Computed values

K3TaNb2O9 in Amm2, ε_biax = +4.5% in the (100) plane, all other strains zero
functional: DFT (r2SCAN)
mean nearest-neighbor separation: 2.072 Å
smallest first-neighbour distance of potassium: 2.770 Å
maximum first-shell K–neighbour separation r_max: 3.193 Å

GaAlAs2 in Pmn21, on the lattice of GaAlP2
functional: DFT-PBE
mean nearest-neighbor separation: 2.383 Å
mean As-site bond distance (CN = 4): 2.385 Å

Rb2S3 in Cmc21, in the Cs2S3 lattice
functional: DFT-PBEsol
mean nearest-neighbor separation: 2.582 Å
average distance from the Rb site to its first coordination shell: 3.530 Å

Y2CuO4 in I4/mmm, in the Y2AgO4 lattice
functional: DFT-PBEsol
mean nearest-neighbor separation: 2.158 Å
mean Cu-site bond distance (CN = 4): 1.998 Å

CsO3Cl in Pmn21, ε_biax = +4.5% in the (100) plane, all other strains zero
functional: DFT-PBE
mean nearest-neighbor separation: 1.854 Å
smallest first-neighbour distance of chlorine: 1.510 Å
maximum first-shell Cl–neighbour separation r_max: 1.513 Å

ZrCl4 in P2/c, ε_biax = -3.6% in the (001) plane, all other strains zero
functional: PBE+D3(BJ)
mean nearest-neighbor separation: 2.390 Å
smallest first-neighbour distance of zirconium: 2.321 Å
maximum first-shell Zr–neighbour separation r_max: 2.662 Å

MgCdS2 in P3m1, in the MgCdSe2 lattice
functional: DFT-PBEsol
mean nearest-neighbor separation: 2.591 Å
mean S-site bond distance (CN = 4): 2.605 Å

SnCdS2 in P4/mmm, on the lattice of SnGeS2
functional: DFT (r2SCAN)
mean nearest-neighbor separation: 2.808 Å
mean Cd-site bond distance (CN = 6): 2.810 Å

Cs2LiSbBr6 in Amm2, applied [001]–[100] shear of +2.25%
functional: DFT-PBE
mean nearest-neighbor separation: 2.923 Å
smallest first-neighbour distance of lithium: 2.788 Å
maximum first-shell Li–neighbour separation r_max: 3.231 Å

Mg3Au in P63/mmc, ε_biax = +1.6% in the (0001) plane, all other strains zero
functional: DFT-PBE
mean nearest-neighbor separation: 2.772 Å
smallest first-neighbour distance of magnesium: 2.761 Å
maximum first-shell Mg–neighbour separation r_max: 3.133 Å

AlBN2 in P3m1, ε_biax = -3% in the (0001) plane, all other strains zero
functional: DFT-PBEsol
mean nearest-neighbor separation: 1.636 Å
smallest first-neighbour distance of nitrogen: 1.509 Å
maximum first-shell N–neighbour separation r_max: 1.876 Å

RbAgO in I4/mmm, ε_biax = -1.5% in the (001) plane, all other strains zero
functional: DFT (r2SCAN)
mean nearest-neighbor separation: 2.288 Å
smallest first-neighbour distance of oxygen: 2.043 Å
maximum first-shell O–neighbour separation r_max: 2.043 Å